{"formula": "ZnGaAsS", "sg": "R3m", "xc": "optB86b-vdW", "E_form [eV atom⁻¹]": -0.56}
{"formula": "CaMn2F6(10-11) surface", "sg": "P-31m", "xc": "r2SCAN meta-GGA", "ionization potential (IP) [eV]": 5.24}
{"formula": "CuBS2", "sg": "I-42d", "xc": "DD-r²SCANH with spin-orbit coupling", "difference between the lowest direct and fundamental band gaps (E_dir − Eg) in DD-r2SCANH [eV]": 0.00}
{"formula": "LaAu4Ge2(131) surface", "sg": "Cmmm", "xc": "r2SCAN meta-GGA", "surface energy γ [J/m²]": 0.78}
{"formula": "Hg2CdTe3(010) surface", "sg": "Cc", "xc": "r2SCAN meta-GGA", "remark": "on the HgCdTe2 side of (010), next to Hg and Te", "dissociative adsorption barrier of gas-phase H2 (r2SCAN) [eV]": 1.186, "r2SCAN final-state (FS) energy of H2 split into neighbouring adsorbates [eV]": 0.89, "H2 dissociation TS energy (r2SCAN) [eV]": 1.19}
{"formula": "YZr3N4", "sg": "Pm-3m", "xc": "DFT (PBEsol)", "density [g/cm3]": 7.06, "decomposition energy (negative if stable) [meV/atom]": 43, "density of states at the Fermi level [per eV per atom]": 0.28}
{"formula": "Zr3SiN", "sg": "Cmcm", "xc": "r2SCAN meta-GGA", "elongation of the Wulff shape": 1.15, "particle flatness (Wulff model)": 1, "dominant facet family's share of the equilibrium crystal shape (ECS) area [%]": 48, "mean surface energy of the equilibrium morphology [J/m²]": 1.96, "nanoparticle formation energy (size 5 nm) [eV atom⁻¹]": -1.035, "sphericity (Wulff construction)": 0.92}
{"formula": "Mg4TeO7", "sg": "F-43m", "xc": "HSE06 hybrid DFT", "remark": "or more", "smallest HSE06-calculated vertical energy difference between the electron band and the next band near the CB edge [eV]": 3}
{"formula": "Ho5V2O12", "sg": "C2/m", "case": "(11-2) surface", "xc": "r²SCAN+rVV10", "remark": "about 0.3 eV less on a face of like energy; the crystal distorts in a learned potential; 4f levels left out", "electron affinity Eea calculated with a semilocal XC functional [eV]": 4.45, "VBM depth below vacuum (semi-local functional) [eV]": 5.28}
{"formula": "Y31RhAg32", "sg": "Im-3m", "xc": "DFT-LDA", "density [g/cm3]": 7.49, "decomposition energy (negative if stable) [meV/atom]": 25, "density of states at the Fermi level [per eV per atom]": 0.65}
{"formula": "GdMgGa(21-31) surface", "sg": "P-62m", "xc": "r2SCAN meta-GGA", "surface energy γ [J/m²]": 1.20}
{"formula": "La6Ir3Ag", "sg": "Cm", "xc": "r2SCAN meta-GGA", "calculated band gap [eV]": 0.00}
{"formula": "Cu16Mg8Sn7MoTe32", "sg": "I-42m", "xc": "r²SCAN+rVV10", "E_form [eV atom⁻¹]": -0.33}
{"formula": "ErInTe2", "sg": "R-3m", "xc": "r²SCAN+rVV10", "average volume per atom [Å³ per atom]": 32.6}
{"formula": "Li2CoO2", "sg": "P-3m1", "xc": "r2SCAN meta-GGA", "magnetic moment per atom [μB/atom]": 0.00}
{"formula": "YCu6Si2", "sg": "I4/mmm", "xc": "r2SCAN meta-GGA", "density [g/cm3]": 7.04, "decomposition energy (negative if stable) [meV/atom]": 34, "cohesive energy per atom [eV atom⁻¹]": 4.41, "density of states at the Fermi level [per eV per atom]": 0.28}